Calculated properties

crystal	space group	system	method	remark	E$_{f}$ [eV atom⁻¹]	lab value
Hf$_{3}$SnSe$_{8}$	R$\bar{3}$m	-	r2SCAN+D3(BJ)	-	-1.24	-
Sn$_{2}$As$_{2}$Te$_{5}$	P$\bar{3}$m1	14% unlike-species pairs, P$\bar{3}$m1 ordering	r2SCAN+rVV10	-	-0.10	-
TaPt$_{6}$Ni$_{2}$	C2/m	-	r2SCAN	-	-0.37	-
Tl2InBi3	P4/mmm	-	optB88-vdW	-	0.06	-
C$_{11}$H$_{15}$AgCl$_{2}$N$_{2}$O$_{2}$	P1	-	HSE06+D3(BJ)	doubtful: it includes the strain energy of another functional's geometry	-0.20	-
La$_{2}$AsBi	P4/mmm	-	r2SCAN	-	-1.52	-
Fe$_{7}$Mn$_{3}$	P3m1	-	MACE-MPA-0 (machine-learned potential)	-	0.04	-
CdHgZn2S4	I-42m	-	WC	doubtful: it includes the strain energy of another functional's geometry	-0.60	-
Ga2P2Se3Te3	P2/m	-	r2SCAN	doubtful: it includes the strain energy of another functional's geometry	-0.06	-
Cs3ScF6	Fm-3m	-	HSE06	-	-3.42	-
Nb$_{3}$Pt$_{2}$	I4/mmm	-	SOGGA	-	-0.43	-
CrInO$_{4}$	P$\bar{3}$m1	-	r2SCAN	-	-1.64	-
ZnTl$_{3}$AsSe$_{4}$	P1	-	HSE06	-	-0.30	-
Ca$_{2}$Ti$_{2}$SnO$_{8}$	C2/m	-	LDA	doubtful: it includes the strain energy of another functional's geometry	-3.08	-
Cu2MgSiSSe3	Cm	-	PBEsol	-	-0.57	-
Li$_{3}$Ge	Fm$\bar{3}$m	-	r2SCAN	-	-0.37	-
C$_{14}$H$_{8}$S$_{2}$	P2$_{1}$/c	-	r2SCAN+D4	-	-0.01	-
AsSI	P$\bar{1}$	-	rVV10	-	-0.41	-
Ag$_{2}$CuIn$_{2}$	I4/mmm	-	LAK	doubtful: it includes the strain energy of another functional's geometry	0.14	-
NiZnCl$_{6}$	R$\bar{3}$	-	PBEsol	-	-0.59	-
Ta$_{3}$W$_{2}$Al$_{6}$	Cmmm	-	r2SCAN	-	-0.13	-
ScTiTaO$_{6}$	P$\bar{3}$1c	-	r2SCAN	-	-3.41	-
Ag2CdSnS2Se2	Aem2	-	LAK	doubtful: it includes the strain energy of another functional's geometry	-0.41	-
Ti2S2SeTe	Pm	-	r2SCAN+rVV10	-	-1.18	-
LiZnFeO$_{3}$	C2	-	LDA	doubtful: it includes the strain energy of another functional's geometry	-1.80	-
Hf$_{2}$NbS$_{5}$Te	Cm	-	HSE06+D3(BJ)	doubtful: it includes the strain energy of another functional's geometry	-1.45	-
Hf$_{5}$Zn$_{4}$Al	P4/mmm	-	OFR2	-	-0.23	-
SrY$_{2}$Te$_{4}$	P2/m	-	HSE06	-	-1.76	-
V$_{4}$FeAl$_{2}$O	P$\bar{3}$m1	-	r2SCAN	-	-0.56	-
Nb$_{2}$W$_{2}$CN$_{2}$	P1	-	r2SCAN+SOC	doubtful: it includes the strain energy of another functional's geometry	-0.51	-
Cu3AsS4	P-43m	-	revTPSS	-	0.10	Cu3AsS4 (enargite, Pmn21): formation enthalpy -179 kJ/mol (298.15 K)
CuInSn	R-3m	-	LDA	doubtful: it includes the strain energy of another functional's geometry	0.05	-